First-principles data

We ran HSE06 on rhombohedral SnLi8O6 [R-3, rhombohedral] and found that its calculated band gap is 5.99 eV.
When monoclinic P8O19 [Pm, monoclinic] is calculated with HSE06, the calculated band gap is 6.74 eV.
When cubic In2CaO4 [Fd-3m, cubic] is calculated with HSE06, the calculated band gap is 3.58 eV. Measurements on In2CaO4 (Pnma) find a band gap of 3.2 eV (powder, approximate, RuO2-loaded photocatalyst).
When rhombohedral CaCs2GeBr6 [R-3, rhombohedral] is calculated with HSE06, the calculated band gap is 4.06 eV.
We ran HSE06 on trigonal CaAs2O6 [P-31m, trigonal] and found that its calculated band gap is 5.78 eV.
When orthorhombic TiNa4S4 [Pnma, orthorhombic] is calculated with HSE06, the calculated band gap is 3.68 eV.
When RbKCdSiS4 [I-4] (start: r²SCAN) is calculated with GW (G0W0 from r2SCAN), the calculated band gap is 4.48 eV.
We ran r²SCAN on cubic Ba2LiNaF6 [Fm-3m, cubic] and found that its calculated band gap is 7.13 eV.
When trigonal SnTl2P2S6 [P-3, trigonal] is calculated with HSE06, the calculated band gap is 1.10 eV.
We ran r2SCAN+rVV10 on AcGeSb [Cmcm] and found that its calculated band gap is 0.00 eV.
When cubic CdIrKH6 [F-43m, cubic] is calculated with HSE06, the calculated band gap is 4.62 eV.
When trigonal NiY6La [P-3m1, trigonal] is calculated with r²SCAN, the calculated band gap is 0.00 eV.
When cubic GaLiK2F6 [Fm-3m, cubic] is calculated with r²SCAN, the calculated band gap is 7.59 eV.
When rhombohedral TlAsTe2 [R-3m, rhombohedral] is calculated with HSE06, the calculated band gap is 0.48 eV. In experiments on TlAsTe2 (amorphous), the optical gap is 0.62 eV (300 K).
We ran r2SCAN+rVV10 on monoclinic ordered Rb0.25Li0.75Cl [C2/m, monoclinic] and found that its calculated band gap is 6.08 eV.
We ran HSE06 on orthorhombic HfC2N4 [Pbcn, orthorhombic] and found that its calculated band gap is 3.86 eV.